Simulation summary

Compound & Symmetry & Functional & Result & experiment \\
\hline
Pb4Al6O13 & I-43m, cubic & DFT-r2SCAN & theoretical density 5.31 g cm⁻³; formation energy with respect to competing phases 59 meV/atom; cohesion energy 5.57 eV per atom & - \\
alpha-vanadyl sulfate & - & r2SCAN+U+rVV10 & theoretical density 3.61 g cm⁻³; formation energy with respect to competing phases 12 meV/atom & density = 3.36 g/cm³ (α, powder, X-ray density) \\
HfB2O5 & C2/c, monoclinic & DFT-r2SCAN & theoretical density 5.59 g cm⁻³; formation energy with respect to competing phases 25 meV/atom; cohesion energy 7.13 eV per atom & - \\
Ag37Pb2 & P-3 & DFT-r2SCAN & theoretical density 10.39 g cm⁻³; formation energy with respect to competing phases 20 meV/atom; cohesion energy 2.85 eV per atom; electronic DOS g(EF) 0.27 per eV per atom & - \\